Computed values

formula & space group & case & theory & remark & result & expt. \\
\hline
(010)-oriented orthorhombic NiPtV surface & Imm2, #44 & 9.1 Å film & PBEsol & - & calculated electronic band gap 0.00 eV & - \\
rhombohedral Bi$_{2}$MnSe$_{2}$Te$_{2}$ & R3m, #160 & 2D sheet, 2 layers & rev-vdW-DF2 & - & largest local magnetic moment (spin contribution) 4.197 μB & - \\
(110)-oriented CdTe surface & - & 13.9 Å film & HSE06 & - & calculated minimum direct energy gap 2.066 eV & bulk CdTe (sphalerite, F-43m): band gap = 1.5 eV (at Γ) \\
LuOF & R-3m & (0001) surface, 6.2 Å film & LDA (VWN) & doubtful: it includes the strain energy of another functional's geometry & specific surface energy 1.39 J/m2 & - \\
Pt$_{2}$Hf$_{2}$Se$_{7}$S & - & 2D sheet & PW91 & doubtful: it includes the strain energy of another functional's geometry & E$_{mix}$ (reference: HfPtSe$_{4}$ and HfPtS$_{4}$ sheets of the same type) 5.180 meV per atom & - \\
Co & Fm-3m & (111) surface, 10.1 Å film & PET-OMat-S (machine-learned potential) & - & specific surface energy 2.07 J/m2 & Co (Fm-3m): mean surface energy = 1.95 J/m² (solid-vapour, near melting point) \\
(010)-oriented orthorhombic ZrAs$_{2}$ surface & Pnma, #62 & 5.5 Å film & PBEsol & doubtful: it includes the strain energy of another functional's geometry & specific surface energy 1.46 J/m2 & - \\
monoclinic TaAsP & Cm, #8 & - & PBE & - & calculated electronic band gap 0.00 eV & - \\
orthorhombic Sn$_{3}$HfO$_{8}$ & Pmmm, #47 & neutral tin vacancy ($\mathrm{V_{Sn}}$) (site 3 of 3), 24-atom cell & r2SCAN & - & average outward breathing displacement of the defect's nearest neighbours 0.117 Å; maximum atomic displacement in the host lattice 0.152 Å & - \\
hexagonal CuEuAs & P6$_{3}$/mmc, #194 & neutral arsenic vacancy ($\mathrm{V_{As}}$), 24-atom cell, from the pure elements & MACE-MPA-0 (machine-learned potential) & - & defect formation enthalpy ΔH$_{f}$ 3.67 eV & - \\
orthorhombic SnSi & Pmma, #51 & - & PBEsol & - & average DOS within approximately ±0.2 eV of the Fermi level 0.151 states/eV per atom & - \\
SnGe3Si2N8 & R3m & neutral Sn-on-Si antisite (4-fold site), 28-atom cell & HSE06@PBE & - & calculated largest energy gap near the Fermi level 3.587 eV; calculated highest occupied to lowest unoccupied eigenvalue gap 3.587 eV & - \\